DFT-r2SCAN run on Sr4ZnIn (P4/mmm, tetragonal) finished: cell volume per atom = 39 A^3/atom
DFT-HSE06 run on Ta3Nb2Fe(100) surface (Cmmm, orthorhombic), 9.0 Å thick (remark: doubtful) finished: work function φ = 4.6 eV
DFT-PBEsol run on LaPd2O4 (I4_1/a, tetragonal), La_Pd^{0}, 28-atom simulation cell finished: D(E) averaged from about 0.4 eV below to about 0.4 eV above EF = 0.519 states/eV per atom
DFT-PBEsol run on Zr2Ti2MoC4 (Cm, monoclinic) finished: cell volume per atom = 12 A^3/atom
DFT-HSE06 run on rhombohedral BaBiO3 (R-3), Sr substituting for Bi (site 2 of 2), 1 in 8 finished: computed largest gap near EF = 0.561 eV, computed E_gap (HOMO-LUMO) = 0.000 eV
DFT-HSE06 run on Zr7SnNb2C4N6 (P1), close pair finished: D(E) averaged from about 0.4 eV below to about 0.4 eV above EF = 0.213 states/eV per atom
r2SCAN+SOC run on CaTiSb2 (R-3m, rhombohedral) finished: D(E) averaged from about 0.4 eV below to about 0.4 eV above EF = 0.411 states/eV per atom
DFT-HSE06 run on In3GaAl4As8 (Pm, monoclinic), B_Al (site 2 of 4), 12.5% B substitution finished: computed largest gap near EF = 1.408 eV, computed E_gap (HOMO-LUMO) = 1.408 eV
DFT-PBEsol run on HfTi4C2N3 (C2/m), (001) surface, 4.8 Å film finished: D(E) averaged from about 0.2 eV below to about 0.2 eV above EF = 0.365 states/eV per atom
DFT-PBEsol run on Mn2IrSi(110) surface (F-43m, cubic), 8.1 Å thick (remark: doubtful) finished: work function φ = 4.8 eV
SevenNet-l3i5+D3(BJ) (machine-learned potential) run on Ca2CdO3(001) surface (Immm, orthorhombic), 10.0 Å thick finished: surface formation energy = 1.7 J/m^2
PET-MAD-S 1.6 (machine-learned potential) run on CaAu10Ag2 (P-1, triclinic), Mg_Ag, 1 of 4 replaced finished: energy of substitution = -1.3 eV
DFT-PBEsol run on SrYAgSe3 (C2/m, monoclinic), Va_Ag^{0}, 36-atom supercell, elemental reference states (remark: doubtful: it relaxed to a cell whose proportions differ from the given one's by over 8%) finished: formation enthalpy = 0.5 eV
DFT-HSE06 run on Cu2HgSnTe4 (I-42m), P substituting for Hg, 1 in 4 finished: computed E_gap (HOMO-LUMO) = 0.000 eV
DFT-r2SCAN run on Sc2Fe3Al (P63/mmc) finished: net magnetization = 0.8 μB/atom
DFT-PBEsol run on BaZnGe, film with its surfaces parallel to the (11-20) planes, ca. 9 Å thick, outermost barium exchanged for calcium finished: average nearest-neighbor distance ⟨dNN⟩ = 2.699 angstrom, z_max − z_min of the atomic positions = 6.521 angstrom, substituent–host nearest-neighbor distance in the film = 3.207 angstrom
DFT-r2SCAN run on MgScGa (P31m, trigonal), Si_Ga (next to 6 Mg and 3 Sc), 1 of 9 replaced finished: D(E) averaged from about 0.4 eV below to about 0.4 eV above EF = 0.490 states/eV per atom
DFT-HSE06 run on Ni2Ga2Al, film with its surfaces parallel to the (11-20) planes, approximately 8 Å thick, indexed in the ordered unit cell, with In on the outermost Al sites finished: work function φ = 4.6 eV
GLLB-SC run on 1T-platinum disulfide, Pd_Pt, 16.7% Pd substitution finished: computed largest gap near EF = 0.581 eV, computed E_gap (HOMO-LUMO) = 0.581 eV [measured: undoped PtS2 (P-3m1): band gap = 0.95 eV]
DFT-HSE06 run on BaMn3As3 (P6_3/m, hexagonal) finished: computed band gap Eg = 0.0 eV
DFT-PBEsol run on Sr2Ni2Sb2N (P-1) finished: D(E) averaged from about 0.4 eV below to about 0.4 eV above EF = 0.566 states/eV per atom
vdW-DF2 run on YGaF6 (Fm-3m, cubic), Va_F^{0}, 32-atom simulation cell finished: M_tot per cell = 1 μ_B, maximum site-projected spin moment = 0.524 μ_B
DFT-r2SCAN run on PtAg15 (P-6m2, hexagonal), Va_Ag^{0} (site 1 of 5), 32-atom simulation cell finished: mean radial displacement of the defect's first coordination shell (positive outward) = -0.017 angstrom, maximum atomic displacement in the host lattice = 0.037 angstrom
mBEEF run on Hf2Rh6C (Fm-3m, cubic), O_i^{0}, 36-atom simulation cell finished: D(E) averaged from about 0.4 eV below to about 0.4 eV above EF = 0.558 states/eV per atom
DFT-r2SCAN run on La2IrPd(110) surface (Fm-3m, cubic), 5.0 Å thick finished: surface formation energy = 0.7 J/m^2
SCAN+rVV10 run on Au3Sb2(10-11) surface (P-3m1, trigonal), 9.5 Å thick finished: computed band gap Eg = 0.0 eV
DFT (LDA) run on aragonite calcium carbonate(001) surface, 15.9 Å thick finished: computed band gap Eg = 4.1 eV
PBEsol+D3 run on anticotunnite lithium oxide, P_O, 6.25% P substitution finished: M_tot per cell = 1 μ_B, maximum site-projected spin moment = 0.510 μ_B
DFT-PBEsol run on ScNi2Ge2 (I4/mmm, tetragonal) finished: D(E) averaged from about 0.4 eV below to about 0.4 eV above EF = 0.717 states/eV per atom
BEEF-vdW run on In2MnTeO8 (Cmmm, orthorhombic), Pb_In, 1 of 4 replaced (remark: doubtful: the cell isn't fully relaxed) finished: M_tot per cell = 5.223 μ_B, maximum site-projected spin moment = 2.593 μ_B
v2-sregTM run on TiIr2 (Pnma, orthorhombic) finished: D(E) averaged from about 0.4 eV below to about 0.4 eV above EF = 0.621 states/eV per atom
DFT-PBEsol run on MgB4 (magnesium tetraboride) (Pnma, orthorhombic) finished: computed minimum direct band gap = 0.760 eV